| Crystal | Symmetry | Case | Functional | Result |
|---|---|---|---|---|
| monoclinic La6AsS5 | C2/m, no. 12 | - | r²SCAN | surface energy of the lowest termination of the easiest face 0.66 J/m²; work function of the lowest termination of the easiest face 2.15 eV |
| hexagonal AcFe9Si4 | P6_3/mmc, no. 194 | - | r²SCAN | surface energy of the lowest termination of the easiest face 0.86 J/m²; work function of the lowest termination of the easiest face 3.11 eV |
| CsY18Au38 | P4/mmm | - | r²SCAN | surface energy of the lowest termination of the easiest face 0.08 J/m²; work function of the lowest termination of the easiest face 1.29 eV |
| CsNb16V9Cr12Si6Sb2 | P-6m2 | - | r²SCAN | surface energy of the lowest termination of the easiest face 0.20 J/m²; work function of the lowest termination of the easiest face 2.22 eV |
| hexagonal BaTaO3 | P6_3/mmc, no. 194 | - | r²SCAN | surface energy of the lowest termination of the easiest face 0.51 J/m²; work function of the lowest termination of the easiest face 1.63 eV |
| Ba3CrN3 | P63/m | - | r²SCAN | surface energy of the lowest termination of the easiest face 0.50 J/m²; work function of the lowest termination of the easiest face 2.41 eV |
| orthorhombic Cs2Hf11TaTe8 | Cmmm, no. 65 | - | r²SCAN+rVV10 | surface energy of the lowest termination of the easiest face 0.27 J/m² |
| PdSi9 | R-3m | element: Pd | GGA-PBEsol | surface energy of the lowest termination of the easiest face 1.25 J/m²; work function of the lowest termination of the easiest face 4.75 eV; share of Pd in the easiest face as seen from above 71 % |
| BaSc2In2O | P4/mmm | - | r²SCAN | surface energy of the lowest termination of the easiest face 0.14 J/m²; work function of the lowest termination of the easiest face 1.74 eV |
| rhombohedral Hf4Ru5Si | R-3m, no. 166 | element: Si | r²SCAN | surface energy of the lowest termination of the easiest face 2.36 J/m²; work function of the lowest termination of the easiest face 4.25 eV; share of Si in the easiest face as seen from above 19 % |
| tetragonal BaSc4Ru4 | I4/mmm, no. 139 | - | r²SCAN | surface energy of the lowest termination of the easiest face 0.18 J/m²; work function of the lowest termination of the easiest face 2.35 eV |
| orthorhombic CaRh2Ga2 | Fddd, no. 70 | - | r²SCAN | surface energy of the lowest termination of the easiest face 0.84 J/m²; work function of the lowest termination of the easiest face 2.32 eV; share of Rh in the easiest face as seen from above 27 % |